Calculated properties

Compound; Space group; Functional; Mean distance from the Mg site to its 4 nearest neighbours [Å]
PbMg3Se2Te2; Pm; GGA-PBE; 2.725
ordered Mg0.375Zn0.625O; Pm; GGA-PBE; 1.987
Mg2HgS2Se; Cm; LDA; 2.463
MgZn2O3; C2; GGA-PBE; 1.984
CdMg2O3; Cm; GGA-PBE; 2.020
Sr2Pd2Mg; C2/c; r²SCAN; 2.711